{"compound": "MgW2N4", "space_group": "No. 166", "method": "r²SCAN+rVV10", "ρ [g/cm3]": 10.13, "cohesive energy of the solid [eV atom⁻¹]": 5.92, "DOS at E_F [per eV per atom]": 0.234}
{"compound": "Lu2O(CO3)2", "space_group": "No. 84", "method": "r²SCAN+rVV10", "ρ [g/cm3]": 5.12, "cohesive energy of the solid [eV atom⁻¹]": 6.57}
{"compound": "La4Cu3Ge2O6", "space_group": "No. 164", "method": "r2SCAN", "ρ [g/cm3]": 6.86, "formation energy ΔE_cp relative to the most competing phases [meV per atom]": 167, "cohesive energy of the solid [eV atom⁻¹]": 5.77, "DOS at E_F [per eV per atom]": 0.13}
{"compound": "Zn4GaAlAs2Se4", "space_group": "No. 21", "method": "r2SCAN", "ρ [g/cm3]": 4.99, "formation energy ΔE_cp relative to the most competing phases [meV per atom]": 39, "cohesive energy of the solid [eV atom⁻¹]": 3.06}
{"compound": "Zr3Nb2Ge3", "space_group": "P63/mcm", "method": "r2SCAN", "ρ [g/cm3]": 7.56, "formation energy ΔE_cp relative to the most competing phases [meV per atom]": 19, "cohesive energy of the solid [eV atom⁻¹]": 6.00, "DOS at E_F [per eV per atom]": 0.56}
{"compound": "Sc2Zr3N6", "space_group": "No. 12", "method": "r2SCAN", "ρ [g/cm3]": 5.26, "formation energy ΔE_cp relative to the most competing phases [meV per atom]": 76, "cohesive energy of the solid [eV atom⁻¹]": 6.76}
{"compound": "rocksaline MgMoN2", "method": "r²SCAN+rVV10", "ρ [g/cm3]": 6.42, "formation energy ΔE_cp relative to the most competing phases [meV per atom]": -239, "cohesive energy of the solid [eV atom⁻¹]": 5.48}
{"compound": "Pb2PtSn3O12", "space_group": "Cmmm", "method": "r²SCAN+rVV10", "ρ [g/cm3]": 8.61, "formation energy ΔE_cp relative to the most competing phases [meV per atom]": 42, "cohesive energy of the solid [eV atom⁻¹]": 4.57}
{"compound": "LaErPt4", "space_group": "F-43m", "method": "PBEsol", "ρ [g/cm3]": 16.07, "DOS at E_F [per eV per atom]": 0.25}
{"compound": "Cs10LiCu4Nb4AsTe20", "space_group": "No. 5", "method": "r²SCAN+rVV10", "ρ [g/cm3]": 4.91, "cohesive energy of the solid [eV atom⁻¹]": 3.45}
{"compound": "CrV2W3O17", "space_group": "P1", "method": "r²SCAN+rVV10", "ρ [g/cm3]": 5.52, "cohesive energy of the solid [eV atom⁻¹]": 6.03}
{"compound": "Cd2Sb2Se3S2", "space_group": "P63mc", "method": "r²SCAN+rVV10", "ρ [g/cm3]": 5.39, "cohesive energy of the solid [eV atom⁻¹]": 2.92, "DOS at E_F [per eV per atom]": 0.024}
{"compound": "Ca2SnGeS4", "space_group": "No. 144", "method": "r2SCAN", "ρ [g/cm3]": 3.50, "formation energy ΔE_cp relative to the most competing phases [meV per atom]": 79, "cohesive energy of the solid [eV atom⁻¹]": 4.25}
{"compound": "V2B5", "space_group": "No. 12", "system": "no spin", "method": "r2SCAN", "ρ [g/cm3]": 4.85, "cohesive energy of the solid [eV atom⁻¹]": 6.36, "DOS at E_F [per eV per atom]": 0.383}
{"compound": "Ti16Os16Ir16Ga15Ge", "space_group": "No. 121", "method": "r2SCAN", "ρ [g/cm3]": 14.67, "formation energy ΔE_cp relative to the most competing phases [meV per atom]": 10, "cohesive energy of the solid [eV atom⁻¹]": 6.42, "DOS at E_F [per eV per atom]": 0.23}
{"compound": "Co3Rh2Pd4", "space_group": "C2/m", "method": "r2SCAN", "ρ [g/cm3]": 10.90, "formation energy ΔE_cp relative to the most competing phases [meV per atom]": 68, "cohesive energy of the solid [eV atom⁻¹]": 4.56, "DOS at E_F [per eV per atom]": 0.69}
{"compound": "Ca11ZrC24", "space_group": "No. 12", "method": "r²SCANh", "ρ [g/cm3]": 2.41}
{"compound": "Zr5Si4", "space_group": "P41212", "method": "r2SCAN", "ρ [g/cm3]": 5.67, "formation energy ΔE_cp relative to the most competing phases [meV per atom]": 0, "cohesive energy of the solid [eV atom⁻¹]": 6.19, "DOS at E_F [per eV per atom]": 0.52, "expt.": "density 5.682 g/cm³ (X-ray)"}
{"compound": "Na23Sb7S32", "space_group": "No. 5", "method": "r2SCAN", "ρ [g/cm3]": 2.66, "formation energy ΔE_cp relative to the most competing phases [meV per atom]": 19, "cohesive energy of the solid [eV atom⁻¹]": 3.11}
{"compound": "TiWC", "space_group": "P4/nmm", "method": "r2SCAN", "ρ [g/cm3]": 10.73, "formation energy ΔE_cp relative to the most competing phases [meV per atom]": 67, "cohesive energy of the solid [eV atom⁻¹]": 7.34, "DOS at E_F [per eV per atom]": 0.32}
{"compound": "Mg2HfTiO6", "space_group": "No. 146", "method": "r²SCAN+U", "ρ [g/cm3]": 5.70, "formation energy ΔE_cp relative to the most competing phases [meV per atom]": 58}
{"compound": "TlPa3O8", "space_group": "No. 166", "method": "r²SCAN+rVV10", "ρ [g/cm3]": 9.58, "formation energy ΔE_cp relative to the most competing phases [meV per atom]": -6, "cohesive energy of the solid [eV atom⁻¹]": 7.32}
{"compound": "Ta3Ru8Al5", "space_group": "Pm-3m", "method": "r2SCAN", "ρ [g/cm3]": 10.86, "formation energy ΔE_cp relative to the most competing phases [meV per atom]": -8, "cohesive energy of the solid [eV atom⁻¹]": 6.58, "DOS at E_F [per eV per atom]": 0.22}
{"compound": "RbInW2O8", "space_group": "No. 13", "method": "r²SCAN+rVV10", "ρ [g/cm3]": 6.98, "formation energy ΔE_cp relative to the most competing phases [meV per atom]": 19, "cohesive energy of the solid [eV atom⁻¹]": 5.88}
{"compound": "In6Se7", "space_group": "P21/m", "method": "r²SCAN+rVV10", "ρ [g/cm3]": 6.16, "formation energy ΔE_cp relative to the most competing phases [meV per atom]": 16, "cohesive energy of the solid [eV atom⁻¹]": 3.32}
{"compound": "Co15Ga16Sn", "space_group": "No. 225", "method": "r2SCAN", "ρ [g/cm3]": 8.99, "formation energy ΔE_cp relative to the most competing phases [meV per atom]": 103, "cohesive energy of the solid [eV atom⁻¹]": 3.82, "DOS at E_F [per eV per atom]": 0.30}
{"compound": "Li4TaN3", "space_group": "Ibca", "method": "r2SCAN", "ρ [g/cm3]": 5.00, "formation energy ΔE_cp relative to the most competing phases [meV per atom]": -32, "cohesive energy of the solid [eV atom⁻¹]": 4.63}
{"compound": "LuCoSi", "space_group": "No. 129", "method": "r2SCAN", "ρ [g/cm3]": 8.94, "formation energy ΔE_cp relative to the most competing phases [meV per atom]": -22, "cohesive energy of the solid [eV atom⁻¹]": 5.29, "DOS at E_F [per eV per atom]": 0.47}
{"compound": "Mn2Co5Si12", "space_group": "No. 123", "method": "r2SCAN", "ρ [g/cm3]": 5.39, "formation energy ΔE_cp relative to the most competing phases [meV per atom]": 42, "cohesive energy of the solid [eV atom⁻¹]": 4.88, "DOS at E_F [per eV per atom]": 0.26}
{"compound": "FeRh2Zn", "space_group": "Fm-3m", "method": "r2SCAN", "ρ [g/cm3]": 10.24, "formation energy ΔE_cp relative to the most competing phases [meV per atom]": -27, "cohesive energy of the solid [eV atom⁻¹]": 4.65, "DOS at E_F [per eV per atom]": 0.37}
{"compound": "MgAl2Se4", "space_group": "No. 166", "method": "r²SCAN+rVV10", "ρ [g/cm3]": 3.90, "formation energy ΔE_cp relative to the most competing phases [meV per atom]": 23, "cohesive energy of the solid [eV atom⁻¹]": 4.00}
{"compound": "LaCu4P3", "space_group": "No. 129", "method": "r2SCAN", "ρ [g/cm3]": 6.56, "formation energy ΔE_cp relative to the most competing phases [meV per atom]": 11, "cohesive energy of the solid [eV atom⁻¹]": 4.27, "DOS at E_F [per eV per atom]": 0.14}